Task: estimate the PBEsol result for Ca2NiPdO6 [R-3] (R-3 order with 0% unlike pairs).
Answer: mean atomic volume 11.8 Å^3/atom

Q: What does r2SCAN+rVV10 give for AgZn5 [Cmmm] (-0.75% uniaxial strain along [010])?
A: The mean atomic volume is 14.3 Å^3/atom.

Task: estimate the HSE06 result for Pb3BeSSe3 [Cm].
Answer: mean atomic volume 28.0 Å^3/atom

Task: estimate the r2SCAN result for ZnInGaSe3Te [P1].
Answer: mean atomic volume 27.8 Å^3/atom